Calculated properties

Heusler Co$_2$FeGe was studied in DFT (r2SCAN), where its length of lattice vector a equals 5.711 Å. In experiments on it, a = 5.743 Å.